DFT results

## cadmium in I4/mmm, tetragonal, (001)-oriented surface, 7.2 Å thick layer
PET-OMAD-S (machine-learned potential) results
surface formation energy: 0.9 J/m^2
observed: Cd (phase not stated): mean surface energy = 0.67 J/m² (573 K)

## W3S4Se2 in Cm, monoclinic
optB88-vdW results
remark: without LO-TO splitting
highest optical phonon frequency at Γ: 413 cm-1

## MgHg4S5 in R3m, rhombohedral
PET-OMAD-S (machine-learned potential) results
B_0: 58 GPa

## Hf2ZrTiO8 in I-42m
GGA-PBE results
Γ-point frequency of the computational cell's topmost phonon branch: 722.5 cm-1

## LiMgAs in F-43m, cubic, (110)-oriented surface, 8.8 Å thick layer
PET-OMat-S (machine-learned potential) results
surface formation energy: 0.6 J/m^2

## Mo3Co3Sn2Si2 in Pm, monoclinic
GGA-PBEsol results
E_f: -0.1 eV/atom

## tetragonal lead titanate, neutral native titanium interstitial, 30 atoms/cell
HSE results
calculated widest DOS gap near the Fermi level E_F: 1.896 eV
calculated occupied-unoccupied gap: 0.703 eV

## In2NP, (100)-oriented film, approximately 8 Å thick, indexed in the unit cell of the ordered structure
HSEsol results
calculated lowest direct band-gap energy E_dir: 1.629 eV

## rock-salt calcium oxide in Fm-3m, cubic, (110)-oriented surface, 3.4 Å thick layer
r²SCAN results
electron affinity χ: 1.2 eV
observed: CaO (Fm-3m): electron affinity = 1 eV

## wurtzite silicon carbide, (10-10)-oriented surface, 16.1-Å-thick slab passivated with hydrogen
DFT-LDA results
electron affinity χ: 2.4 eV

## Mg5ZnCdSe7 in Imm2, orthorhombic
MS2 results
remark: doubtful: it includes the strain energy of another functional's geometry
mixing enthalpy with respect to Immm Mg5Zn2Se7 and Immm Mg5Cd2Se7: -0.433 meV atom⁻¹

## ScIn3AlN5 in R3m, rhombohedral, neutral oxygen interstitial, 30-atom cell, μ_i = μ_i(pure element)
DFT-LDA results
remark: doubtful: it includes the strain energy of another functional's geometry
energy of formation: -1.5 eV

## Pt3PdSi4 in Pm, monoclinic, neutral hydrogen interstitial, 32-atom cell, μ_i = μ_i(pure element)
GGA-PBEsol results
energy of formation: 1.4 eV

## Ba2YTaO6 in Fm-3m, (110) surface, 6.0 Å film
r²SCAN results
mean nearest-neighbor separation: 2.111 Å
vertical distance between the film's topmost and bottommost nuclei: 5.112 Å
smallest interatomic separation: 1.849 Å

## lithium tantalate in Cmcm, orthorhombic, oxygen-site fluorine (next to 2 Li and 1 Ta), 8.33% F doping
GGA-PBE results
remark: doubtful
total magnetization of the cell: 0.995 μ_B

## MgZnCd2O4 in Cmc21, orthorhombic
AM05 results
conduction-band effective mass: 0.15 m0

## Si3CGe2 in P3m1
DFT-LDA results
unit-cell parameter a: 3.614 Å
unit-cell parameter c: 9.044 Å
density: 3.921 g/cm³
mean nearest-neighbor separation: 2.136 Å
smallest interatomic separation: 1.891 Å

## Ga3Al3P2As4 in P3m1, trigonal, aluminum-site magnesium (next to 3 As and 1 P), 16.7% Mg doping
GGA-PBEsol results
calculated occupied-unoccupied gap: 0.000 eV
calculated widest DOS gap near the Fermi level E_F: 0.245 eV

## HfTiS4, ultrathin sheet
GGA-PBE results
unit-cell parameter a: 3.546 Å
b-axis length: 6.131 Å
height difference Δz between the highest and lowest atoms: 2.898 Å

## Mg3Zn2O5 in C2/m, (100) surface, 4.4 Å film
PBE+D3(BJ) results
remark: doubtful: it includes the strain energy of another functional's geometry
surface formation energy: 2.9 J/m^2

## WGeSi in I4mm, (110) surface, 4.6 Å film
GGA-PBE results
DOS within ~0.2 eV of E_F: 0.886 states/eV per atom

## Bi3SbAs2Se3Te6, sheet
revTPSS results
remark: doubtful: it includes the strain energy of another functional's geometry
mixing enthalpy ΔH_mix with respect to BiSbSeTe2 and BiAsSeTe2 in the same 2D structure: 7.833 meV atom⁻¹

## Sr2HfSnO6 in P4/m
GGA-PBEsol results
cell volume per atom: 13 Å³/atom

## cubic indium nitride
PBEsol+D3(BJ) results
isotropic shear modulus μ (Hill approximation): 51.73 GPa
aggregate Young's modulus Y (VRH): 138.6 GPa
C11: 179.7 GPa
C12: 126.1 GPa
C44: 80.16 GPa
polycrystalline Poisson's ratio ν (Hill average): 0.340